Computed values

Compound & Space group & Case & Functional & Remark & Result \\
\hline
Sn_Ti substitutional defect in amorphous Ti₃₅Al₁₅N₅₀ & - & sample mean, one value per site & PBEsol on r²SCAN geometries & not checked against measurements; a learned potential made the glass & E_f of the substitutional defect relative to bulk Sn and bulk Ti 4.19 eV \\
the reaction NiCp(NO)(g) + HCHO(g) → Ni(s) + 5/2 C2H2(g) + CO(g) + H2(g) + NO(g) & - & - & CCSD(T) with measured sublimation enthalpies & - & reaction enthalpy ΔH at T = 298 K 5.37 eV \\
clean β-Ga₂O₃(010) slab & - & W atom (in F5W; bonded to 5 F, and to 2 O of the surface) of reacted WF6 (split into F5W (on Ga and O) and F (on Ga)), adsorption density 0.73 nm⁻² & r²SCAN on r²SCAN+rVV10 geometries & the surface is metastable, as it has a lower form; other products may be lower; less sure, as electrons probably drifted into a level that the hole pulls down & final-state partial charge on W from Bader analysis, including the charge of the core hole 3.06 e; gain in QTAIM electron population of the adsorbate due to the core hole (exaggerates the charge transfer) 0.72 \\
4H-carborundum & - & point defect Be_C, 4H polytype, +2 charge state, C site with 4 Si neighbors at 1.89 Å & r²SCAN & such values missed their lab check & initial-state ΔBE(C 1s) vs. defect-free crystal (single atom at r = 2.2 Å from defect center) 1.81 eV; C 1s binding energy shift from the defect-free crystal in the initial-state approximation, for one atom 2.4 Å from the defect centre (lower value of 2 site types at this distance) 1.57 eV; C 1s BE shift vs. defect-free bulk in the initial-state approximation (single atom 2.4 Å from the defect centre, higher-valued of 2 environments at this distance) 1.63 eV; initial-state ΔBE(C 1s) vs. defect-free crystal (single atom at r = 3.1 Å from defect center) 1.12 eV; C 1s binding energy shift from the defect-free crystal in the initial-state approximation, for one atom 3.2 Å from the defect centre (lower value of 2 site types at this distance) 0.91 eV; C 1s BE shift vs. defect-free bulk in the initial-state approximation (single atom 3.2 Å from the defect centre, higher-valued of 2 environments at this distance) 1.17 eV \\
the fourth intermediate in the aqueous cleavage of the Si-O bond of SiF3-OZr(OH)3 (a cluster model of a silicate of Zr) by water & - & 3 further explicit waters, in pure water, associative path; at this point: adduct & B3LYP-D4/C-PCM & - & length of the Si–O bond to the leaving group 1.865 Å \\
Pca2₁ Hf₀.₇₅Zr₀.₂₅O₂ with 6.25% Gd on cation sites, compensated by vacancies on 1.56% of O sites & - & zero stress, single Hf₂₃Zr₇Gd₂O₆₃ SQS, single domain, axis 1 ∥ long axis, axis 3 ∥ P (fluorite reference) & GGA-PBEsol & not checked against measurements & piezoelectric charge constant d33 -2.3 pm/V; piezoelectric charge constant d31 -1.9 pm/V; piezoelectric charge constant d32 -2.4 pm/V; piezoelectric charge constant d15 -2.4 pm/V; piezoelectric charge constant d24 8.2 pm/V; piezoelectric strain coefficient d33,f of a laterally clamped film, along c -3.72 pm/V \\
lone Ge ad-atom directly on TaC(100), with no layer in between & - & - & rev-vdW-DF2 & the same calculation in r2SCAN+rVV10 missed its lab check on barriers & ΔE_hop, easy direction 0.529 eV \\
(111)-stacked superlattice of MgO and BeO, both in the sodium chloride structure & - & sublayers of 4 and 2 cation planes, respectively, stress-free P21/m structure & r²SCAN+rVV10 & not checked against measurements & ECN of Be 3.6; largest beryllium shift from the ideal position 1.30 Å; largest oxygen shift from the ideal position 1.22 Å \\
a-InGaZnO (In:Ga:Zn = 1:2:1) & - & O atom (bonded to 1 In and 2 Ga at 1.85 to 2.22 Å), pristine, quenched model 7 & LAK on r²SCAN geometries & such values missed their lab check; a learned potential made the glass & ¹⁷O quadrupole coupling C_Q (eQV_zz/h) 5.31 MHz \\
reaction Si3H8* → SiH3SiH2* + SiH3* on Ru/Si-terminated CsCl-type RuSi(110) precovered with 3.1 PF3 per nm² & - & in-plane cell area 0.97 nm² & harmonic transition-state theory on rev-vdW-DF2 & this method missed its lab check on clean surfaces' barriers; an adsorbate has partly split; it may split as it lands; the saddle has no imaginary mode on a rigid slab; the barrier may be too low, as DFT didn't follow the whole path & base-10 logarithm of the forward reaction rate constant in s⁻¹ at 200 °C 1.3; base-10 logarithm of the forward reaction rate constant in s⁻¹ at 300 °C 3.2; base-10 logarithm of the forward reaction rate constant in s⁻¹ at 400 °C 4.6 \\
hydroxylated (-111) face of monoclinic-phase ZrO₂ with bridge-bonded OH at an areal density of 4.5 nm⁻² & - & band of the O-H stretch of OH bonded to Hf and two Zr (one mode per cell) at the reacting site before the step O-HfCl3* + H2O → O-HfCl2(OH)* + HCl (earlier: HfCl4 binds at O-H and loses Cl as HCl), in-plane cell area of 1.3 nm² & rev-vdW-DF2 & such values missed their lab check in r2SCAN+rVV10 & ω_harm 3596 cm^-1 \\
OH-bearing amorphous InGaZnO₄, rearranged & - & recoil ejection of In from the surface, PKA: In with 6 In–O bonds to the surface, depth from topmost atom: 2.19 Å, direction: outward normal, cell: 1.16 nm², temperature: 0 K & r²SCAN+rVV10 on r²SCAN geometries & not checked against measurements; a learned potential made the glass & energy cost of removing a neutral indium atom with all atomic positions fixed 12.69 eV \\
a-GaZnO (Ga:Zn = 1:1) & - & Ga atom (neighbours O at 1.81, 1.82 and 1.93 Å; H at 1.65 Å; nearest metal Zn at 3.00 Å; 1.65 Å from the defect) at an O vacancy holding two H (charge +2; as one H on metal and a hydroxyl; the missing O was bonded to 1 Ga and 2 Zn; nearest metals Ga at 1.7 Å, Zn at 2.1 Å, Zn at 2.1 Å, Zn at 2.9 Å and Zn at 3.8 Å) & LAK on r²SCAN geometries & such values missed their lab check; a learned potential made the glass & C_Q(⁷¹Ga) 14.7 MHz; EFG asymmetry parameter η 0.75 \\
amorphous Al3O3N & - & reaction Al-N + H2 → Al-H + H-N of one molecule with one Al-N bond, at one 1.93 Å bond picked for a low product, with the attacked Al bonded to 2 O and 2 N, and the leaving N to 4 Al at angles of 100°, 107° and 107° to the bond & r²SCAN+rVV10 & barely checked against measurements; a learned potential made the glass; other bonds change too; probably about 0.2 eV too low, to judge by coupled cluster on molecules; the search is unsure in glasses with a metal & barrier height ΔE‡ relative to the infinitely separated molecule and glass 2.41 eV; barrier to reaction from the molecule's energetically most favourable state beside the bond 1.11 eV \\
initially bare Nb(110), after adsorbing 1.1 S per nm² & - & reaction H2S(g) → S(surface) + H2(g), 0.92 nm² cell & RPBE//r²SCAN+rVV10 & r2SCAN+rVV10 missed its lab check & average ΔE of reaction over the coverage range from zero to the present coverage -2.94 eV \\
H₃PO₄-mediated Si–O bond scission in aqueous Si(OH)₃-OSn(OH)₃ (a molecular model of tin silicate) & - & associative alternative to the lowest reaction path identified, at 1 M etchant with 3 more explicit waters & PBE0-D3(BJ)/SMD//B3LYP-D4 & this method missed its lab check; the metal has fewer neighbors than in many solids, so may react far more easily than its film; the metal may hold too few waters; forms with a further bridge, which can be much lower, were left out & largest free energy barrier at 25 °C measured from the reactants or any preceding minimum 62.8 kJ mol⁻¹ \\
dipalladium silicide (Pd₂Si) & #189 & Heᵢ diffusion, along the fastest diffusion direction, in the (001) plane & r²SCAN+rVV10 + harmonic transition-state theory on rescaled r²SCAN geometries and vibrations & not checked against measurements & log₁₀[D(100 °C)/(m² s⁻¹)] -29.3; log₁₀[D(400 °C)/(m² s⁻¹)] -19.0; log₁₀[D(800 °C)/(m² s⁻¹)] -14.3; diffusion activation energy Q (from the slope of the Arrhenius plot at 400 °C) 1.71 eV; log10 D_0 (D_0 in m²/s, T = 400 °C) -6.3 \\
RhF₆(ads) → RhF₅(ads) + F(ads) on Rh(111) at a F precoverage of 9.9 nm⁻² & - & in-plane cell area 1.01 nm² & rev-vdW-DF2 & - & d(Rh–F) at the transition state for the bond being cleaved 2.90 Å; ν_imag of the transition state (magnitude, slab frozen) 34 cm^-1; q_Bader(ads) at the TS -1.12 e; zero-point energy correction to the forward activation energy -0.02 eV \\
Si(100)-(2×1) saturated with coadsorbed NH₂ and H (one of each per dimer, NH₂ in a same-side arrangement along the row) & - & etch step (*Si)2(*SiH)Si(NH2) + HBr(g) → (*Si)2SiBr(NH2) + *SiH2 (HBr breaking the Si-Si dimer bond), simulation cell of 1.18 nm² & r²SCAN+rVV10 & this method missed its lab check on barriers; a higher saddle may lie on the way & E(TS) − E(separated reactants) 0.35 eV; E_a,rev 1.44 eV \\
amorphous In-Ga oxide (In:Ga = 1:1) & - & In atom (bonded to 5 O; 3.72 Å from the defect) at an O vacancy with one H 3.3 Å away (charge -1; as H on metal; the missing O was bonded to 1 In and 2 Ga; the metals nearest to the vacant site are In at 1.5 Å, Ga at 1.7 Å, Ga at 2.7 Å, Ga at 3.5 Å and In at 3.7 Å) & HSE06 on r²SCAN geometries & such values missed their lab check, which had only other elements; a learned potential made the glass; metals trap two of the electrons, and in HSE06 such forms are almost never as stable as charge +1 & ¹¹⁵In quadrupole coupling C_Q (eQV_zz/h) 158 MHz \\
ruthenium solute at the Σ9 (114)[1-10] coincidence-site-lattice symmetric tilt boundary in bcc tungsten & - & A = 0.85 nm² per solute & r²SCAN & not checked against measurements & surface segregation energy from a substitutional site in bulk W, solute at its most stable site on either fracture surface (negative if bound) -1.74 eV \\
sphalerite zinc(II) selenide & - & Al_Zn-Li_Zn, charge 0, Cs symmetry, local vibrational mode: the 2nd highest of 6 & HSE06 at r²SCAN's lattice & - & harmonic mode frequency ω (64-site supercell, Brillouin zone sampled at one point) 397 cm^-1 \\
molybdenum (Mo) & #229 & free-standing (110) nanofilm (thickness 2.9 nm), 13 atomic layers thick, top surface covered by an ordered fluorine overlayer at 7.1 atoms nm⁻², T = 300 K, current ∥ [001] & PBEsol on rescaled r²SCAN geometries & not checked against measurements & width-normalized ballistic conductance 40.6 G₀/nm; G_ballistic/A 1.09 ×10¹⁵ S/m²; ballistic conductance per area normalized to the bulk value 0.833; bulk-normalized conductivity (CRTA, same τ as bulk) 0.687; ballistic conductance normalized to the clean-film value in the same crystallographic direction 0.817 \\
anatase TiO2 & I41/amd & vanadium (V, which isn't a vacancy) on Ti's site, charge +2, spin 1/2, about C1 symmetry & HSE & a lower, rearranged state exists & net spin magnetization summed over all O sites 1.07 electrons; net spin magnetization summed over all Ti sites -0.04 electrons; net spin magnetization summed over all V sites -0.03 electrons \\
α-aluminium oxide & - & point defect Sn_Al, N↑ − N↓ equivalent to 1 μB at q = 0 and 0 μB at q = -1 & r²SCAN & one charge is never the lowest (negative U); such values missed their lab check & lattice relaxation energy in charge state 0, starting from the relaxed structure of charge state -1 1.46 eV; mean number of phonons emitted (Huang–Rhys factor) on relaxing in charge state 0 from the charge -1 geometry 29; effective harmonic phonon energy of the q = 0 potential energy curve in the 0/-1 configuration coordinate diagram 42 meV; lattice relaxation energy in charge state -1, starting from the relaxed structure of charge state 0 1.50 eV; mean number of phonons emitted (Huang–Rhys factor) on relaxing in charge state -1 from the charge 0 geometry 31; effective harmonic phonon energy of the q = -1 potential energy curve in the 0/-1 configuration coordinate diagram 41 meV \\
metallic lead (Pb) & #225 & cleavage fracture on (110) planes & r²SCAN & this method missed its lab check; leaves out plastic flow and lattice trapping & mode I critical stress intensity factor from the Griffith criterion, minimized over crack-front directions 0.147 MPa m^0.5; Griffith K_Ic for the toughest crack-front direction 0.165 MPa m^0.5 \\
a-InZnO (In:Zn = 1:1) & - & In atom (bonded to 5 O at 2.12 to 2.19 Å), pristine, quenched model 7 & LAK on r²SCAN geometries & such values missed their lab check, which had only other elements; a learned potential made the glass & ¹¹⁵In quadrupole coupling C_Q (eQV_zz/h) 175 MHz \\
Ga-site Ge with added H close to the a-HfO₂/a-InGaZnO₄ interface & - & at a depth of 2.9 Å in amorphous InGaZnO₄ from interface 1 & HISS & one site in one model; not checked against measurements & ΔE_pass relative to H₂ molecules, E_F at mid-gap of a-InGaZnO₄ (negative = exothermic) -1.91 eV \\
a-InGaZnO (In:Ga:Zn = 1:3:2) & - & Zn atom (neighbours O at 1.98, 1.99, 2.01 and 2.18 Å; nearest metal Ga at 2.88 Å), pristine, quenched model 8 & LAK ΔSCF on r²SCAN geometries & not checked against measurements; a learned potential made the glass & Zn 2p XPS binding energy shift vs. the mean over Zn atoms in the defect-free film 0.32 eV \\
a-InGaZnO (In:Ga:Zn = 2:1:2) & - & O atom (bonded to 1 In, 1 Ga and 2 Zn; to 1 Ga and 2 Zn without the defect; 2.78 Å from the defect) at an O vacancy (charge +2; the missing O was bonded to 2 In, 1 Ga and 1 Zn; nearest metals Ga at 2.1 Å, Zn at 2.4 Å, In at 2.4 Å, In at 2.7 Å and Ga at 3.0 Å) & LAK on r²SCAN geometries & such values missed their lab check; a learned potential made the glass; includes a lasting rearrangement of the glass & ¹⁷O quadrupole coupling C_Q (eQV_zz/h) 2.83 MHz \\
V_O in a-In-Sn-O (In:Sn = 9:1) & - & site-averaged (8 sites), O site coordinated by 3 In + 1 Sn & HSE & a learned potential made the glass; not checked against measurements; the RPA puts such levels lower in energy; some of its traps are shallow in r2SCAN, and may ionise in a larger cell; leaves out sites that trap nothing; at some sites another trap is over 1 eV lower & (+2/0) level depth below E_C, both charge states fixed at one site -0.49 eV \\
gas-phase ligand-exchange reaction MoF₅ + BCl₃ → MoClF₄ + BCl₂F & - & - & ωB97M-V//ωB97X-D3(BJ) & not checked against measurements & Δ‡H at 298 K (doublet PES, referenced to separated reactants) -19.1 kJ mol⁻¹ \\